First-principles data

VTiSi4 in F222, no. 22 by DFT (r2SCAN) => density of states N(E) averaged over approximately EF ± 0.2 eV 0.316 states/eV per atom
SrRh2SiGe in I4mm, no. 107 by PBEsol+SOC => density of states N(E) averaged over approximately EF ± 0.2 eV 0.315 states/eV per atom
Nb3CoNi2Si3 in P3m1, no. 156, (0001) in-plane biaxial strain of +0.5% by v2-sregTM (remark: doubtful: the average over energy may be far from the value at the Fermi level itself, and can even change the other way) => density of states N(E) averaged over approximately EF ± 0.2 eV 0.511 states/eV per atom
Ni3Au2CuSn2 in Pm, no. 6, -1.2% [100] uniaxial strain by hybrid DFT (HSE06) => density of states N(E) averaged over approximately EF ± 0.2 eV 0.335 states/eV per atom
AgIn6Sn in P4/mmm, no. 123 by DFT (r2SCAN) => density of states N(E) averaged over approximately EF ± 0.2 eV 0.398 states/eV per atom
VMoPt4 in Pmmm by v2-sregTM => density of states N(E) averaged over approximately EF ± 0.2 eV 0.659 states/eV per atom
Cd3HgTe4 in Pm-3m by DFT (PBEsol) => density of states N(E) averaged over approximately EF ± 0.2 eV 0.459 states/eV per atom
BaCuZnGe2 in I-4m2, no. 119 by optB88-vdW => density of states N(E) averaged over approximately EF ± 0.2 eV 0.328 states/eV per atom
Ca2MgCo2 in Immm, no. 71, with the lattice vectors of Ca2MgRh2 by hybrid DFT (HSE06) => density of states N(E) averaged over approximately EF ± 0.2 eV 0.499 states/eV per atom, spin polarization near the Fermi level -21.32 %, maximum site-projected spin moment 1.910 μB
Ag4Zn3 in I4/mmm, no. 139 by DFT (LDA) => density of states N(E) averaged over approximately EF ± 0.2 eV 0.244 states/eV per atom
PbSiCSn in Pmm2, no. 25 by optB88-vdW => density of states N(E) averaged over approximately EF ± 0.2 eV 0.288 states/eV per atom
Nb2RuPt3Si4 in P-4m2, no. 115, P = 15 GPa by TPSS => density of states N(E) averaged over approximately EF ± 0.2 eV 0.512 states/eV per atom
Ge3S4Te2 in P3m1, no. 156, (0001) in-plane biaxial strain of +1% by rev-vdW-DF2 => density of states N(E) averaged over approximately EF ± 0.2 eV 0.484 states/eV per atom, strain energy per atom 1.992 meV atom⁻¹, mean in-plane stress σ∥ (positive = tensile) 1.405 GPa
AgNiS2 in P6_3/mmc, no. 194, (0001) in-plane biaxial strain of +2.25% by MS2 => density of states N(E) averaged over approximately EF ± 0.2 eV 0.669 states/eV per atom
ordered Ca3Al0.5Ga0.5O in Fm-3m, no. 225 by LAK => density of states N(E) averaged over approximately EF ± 0.2 eV 0.627 states/eV per atom
Tl2AsBi in I-42d by SG4 => density of states N(E) averaged over approximately EF ± 0.2 eV 0.178 states/eV per atom